- YMg$_{2}$ (Fd$\bar{3}$m, no. 227): DFT (r2SCAN) DOS at E$_{F}$ 0.96 per eV per atom
- Ca$_{6}$RhBi$_{2}$ (P$\bar{6}$2m, no. 189): r2SCAN+rVV10 DOS at E$_{F}$ 0.26 per eV per atom
- GdPdSn (Pnma, no. 62): DFT (r2SCAN) DOS at E$_{F}$ 0.50 per eV per atom
- Sr2IrPd3Ga4 (P-4m2): DFT (r2SCAN) DOS at E$_{F}$ 0.41 per eV per atom
- Sc$_{2}$Pd$_{4}$GaSi (Amm2, no. 38): DFT (r2SCAN) DOS at E$_{F}$ 0.32 per eV per atom
- YZrTi (Pmmn): DFT (r2SCAN) DOS at E$_{F}$ 0.34 per eV per atom
- NdCoAl$_{4}$ (Pmma, no. 51): DFT (r2SCAN) DOS at E$_{F}$ 0.25 per eV per atom
- MnFe$_{2}$Pd$_{6}$ (C2/m, no. 12): DFT (r2SCAN) DOS at E$_{F}$ 0.57 per eV per atom